Task: estimate the r2SCAN+rVV10 result for C8H8S4 (P21/c).
Answer: shortest C–H distance 1.09 Å, dNN(C–C) 1.37 Å and shortest C–S distance 1.66 Å

Task: estimate the r2SCAN+rVV10 result for NbRbFr2Te4 (I-42m).
Answer: shortest Nb–Te distance 2.63 Å, shortest Rb–Te distance 3.55 Å and shortest Fr–Te distance 3.78 Å

Q: What does r2SCAN+rVV10 give for C6H6CuN2O4 (C2/c)?
A: The shortest C–H distance is 1.08 Å, the shortest C–O distance is 1.24 Å, the shortest C–N distance is 1.33 Å and the shortest Cu–O distance is 1.97 Å.

Q: What does r²SCAN give for Co6Mn5V (Cmmm)?
A: The shortest V–Co distance is 2.45 Å and the shortest Mn–Co distance is 2.47 Å.

Q: What does r2SCAN+rVV10 give for ReCs2Br2Cl4 (I4/mmm)?
A: The shortest Re–Cl distance is 2.37 Å, the shortest Re–Br distance is 2.52 Å and the shortest Cs–Cl distance is 3.64 Å.

Q: What does r2SCAN+rVV10 give for NpKI6 (C2/m)?
A: The shortest Np–I distance is 2.92 Å and the shortest K–I distance is 3.44 Å.

Task: estimate the r²SCAN result for Al13Sr7 (P-3m1).
Answer: dNN(Al–Al) 2.70 Å and shortest Sr–Al distance 3.32 Å

Q: What does r²SCAN give for Sn3Au8La3 (Immm)?
A: The dNN(Au–Au) is 2.70 Å, the shortest Au–Sn distance is 2.74 Å and the shortest La–Au distance is 3.27 Å.